HSE06 ΔSCF on r2SCAN+rVV10 geometries predicts that an Al atom (in C2H5Al; bonded to C, and to 3 O of the surface) of reacted AlEt3 (split into C2H5Al (on O) and 2 × C2H5 (on Al)) on bare (0001) surface of α-Al$_2$O$_3$ (θ = 0.73 nm⁻²) (remark: its lab check passed, but had no case like this; other products may be lower) has a core-level Al 2p3/2 binding-energy shift (relative to the substrate's own line) of 0.10 eV.
PBEsol ΔSCF on r2SCAN+rVV10 geometries gives a surface Al atom (bonded to 6 Ni and 4 Al, and to Cl of the adsorbate; level with the adsorbate-free surface's top heavy atom; one of 2 alike) beside reacted SiMe2Cl2 (split into C2H6ClSi (on Al and Ni) and Cl (on Al and Ni)) on bare, unpassivated (110) NiAl (θ = 1.08 nm⁻²) (remark: its lab check passed, but had no case like this; other products may be lower) a core-level Al 2p3/2 binding-energy shift (relative to the substrate's own line) of 0.47 eV.
RPBE ΔSCF on r2SCAN+rVV10 geometries gives a surface Al atom (bonded to 6 Ru and 4 Al, and to Ta of the adsorbate; level with the adsorbate-free surface's top heavy atom; one of 2 alike) beside reacted TaCl5 (split into Cl4Ta (on Al and Ru) and Cl (on Al and Ru)) on bare, unpassivated (110) RuAl (θ = 1.00 nm⁻²) (remark: its lab check passed, but had no case like this; other products may be lower) a core-level Al 2p3/2 binding-energy shift (relative to the substrate's own line) of 0.29 eV.
PBEsol ΔSCF on r2SCAN+rVV10 geometries gives a surface Al atom (bonded to 3 N, and to Cl of the adsorbate; 0.1 Å below the adsorbate-free surface's top heavy atom) beside reacted SiH2Cl2 (split into ClH2Si (on Al and N) and Cl (on Al)) on bare, unpassivated (10$\bar{1}$0) AlN (θ = 1.08 nm⁻²) (remark: its lab check passed, but had no case like this; other products may be lower) a core-level Al 2p3/2 binding-energy shift (relative to the substrate's own line) of 0.45 eV.